Computed values

Q: What does BLYP give for SrAg2Se2 (P-3m1)?
A: The lowest ω_opt(Γ) (< 0 if imaginary) is 40.43 cm^-1.

Q: What does HSE give for In3Al4P4As3 (R3m) (at 4 GPa)?
A: The lowest ω_opt(Γ) (< 0 if imaginary) is 33.65 cm^-1.

Q: What does SevenNet-0+D3(BJ) (machine-learned potential) give for chalcopyrite ZnSiSb2 (+1% biaxial strain in (100), no Poisson relaxation)?
A: The lowest ω_opt(Γ) (< 0 if imaginary) is 40.53 cm^-1.

Q: What does r²SCAN give for MgAu2SnSSe3 (Cm)?
A: The lowest ω_opt(Γ) (< 0 if imaginary) is -43.92 cm^-1.